Simulation summary

I_i in trinickel aluminide [Pm-3m] (another low site, I takes a site of Al and pushes that atom out, I next to 11 Ni, one Al atom moved from its own site to a site of Ni, host Ni displaced off the lattice sites, 0.32 Å from the nearest ideal Al site) was studied in r²SCAN (remark: not checked against measurements; run without spin, though r2SCAN would give the crystal moments; the lowest interstitial has a host atom off its site, which may take a high barrier to reach; the small cell strains the interstitial, raising its energy), where its relative energy (above r2SCAN's most stable site, which has I next to 12 Ni, one Al atom moved from its own site to a site of Ni, host Ni displaced off the lattice sites; without zero-point energy) equals 0.02 eV.
Within r²SCAN+rVV10 on rescaled r²SCAN geometries, Cl_i in iridium oxide [P42/mnm] (other low-energy position, Cl in place of a host O pushed off-site, Cl neighbors Ir ×3 and O ×4, Cl offset 0.26 Å from the nearest regular O lattice site) (remark: not checked against measurements) is found to have an E − E_ref (no ZPE, ref. = most stable site in r2SCAN, with Cl adjacent to 3 Ir + 2 O and host O moved off-lattice) of 0.06 eV.
Br_i in TiAlN2 (titanium aluminum nitride) [I41/amd] (non-ground-state site, Br occupying an N site and displacing that N, CN 3 Al / 3 Ti / 11 N, host N off lattice sites, d = 0.10 Å to nearest ideal N site) was studied in r²SCAN+rVV10 on rescaled r²SCAN geometries (remark: not checked against measurements; the small cell strains the interstitial, raising its energy), where its relative site energy vs. the most stable r2SCAN site, Br next to 3 Al and 3 Ti and 8 N, with host N displaced off the lattice sites, ZPE not included equals 0.06 eV.